Computed values

| compound | symmetry | system | functional | remark | result |
|---|---|---|---|---|---|
| distrontium stannate (Sr₂SnO₄) | P4₂/ncm, no. 138 | germanium incorporated on the oxygen sublattice (site 1 of 3), 1 in 16 | GGA-PBEsol | doubtful | cell spin magnetic moment 0.375 μ_B; largest atomic spin magnetic moment 0.200 μ_B |
| RuPt12Pd3 | P4/mmm | neutral C interstitial, 32-atom cell | r2SCAN+D3(BJ)-ATM | - | density of states within about 0.4 eV of the Fermi energy 1.376 states/eV per atom |
| WRh₃ | P6₃/mmc, no. 194 | gallium incorporated on the tungsten sublattice, 25% Ga | LDA (VWN) | - | density of states within about 0.4 eV of the Fermi energy 0.775 states/eV per atom |
| SrIn2P2 | R-3m | (11-20) surface, 6.1 Å film | GGA-PBEsol | - | specific surface energy 0.85 J m⁻² |
| Mg₂Zn₅CdSe₈ | I-4m2, no. 119 | far pair | DFT-LDA | - | calculated largest gap near E_F 1.121 eV; calculated energy gap between occupied and unoccupied states 1.121 eV |
| AgBi₂O₃F | P2₁/m, no. 11 | (010) facet, 5.3 Å film | r2SCAN+D4 | - | calculated E_gap 2.15 eV |
| Ca3Ga4Si2 | - | (110) film, about 8 Å thick (on the ordered crystal's own axes), with Y for the outermost Ca | GGA-PBEsol | - | mean distance to the closest neighbouring atom 2.631 Å; geometric thickness (center to center of the outermost atoms) 6.678 Å; nearest-neighbour distance from a substitution site to the rest of the slab 2.909 Å |
| Mg₂BiO₄ | I4₁/amd, no. 141 | neutral oxygen vacancy, 28-atom cell, from the pure elements | r2SCAN meta-GGA | - | defect formation enthalpy ΔH_f 1.22 eV |
| SrAgGe₃ | I4mm, no. 107 | neutral silver vacancy, 25-atom cell | revTPSS | - | density of states within about 0.4 eV of the Fermi energy 0.328 states/eV per atom |
| YRh₂Sn | I4/mmm, no. 139 | - | MACE-MPA-0 (machine-learned potential) | doubtful: it relaxed to a cell whose proportions differ from the given one's by over 8% | formation energy per atom -0.80 eV per atom |
| Hg₇STe₆ | I-4m2, no. 119 | copper incorporated on the mercury sublattice (site 4 of 4), 1 in 14 | r2SCAN meta-GGA | - | calculated energy gap between occupied and unoccupied states 0.000 eV |
| PdAu2Sn2 | C2/c | (001) surface, 13.1 Å film | rev-vdW-DF2 | - | work function φ 4.78 eV |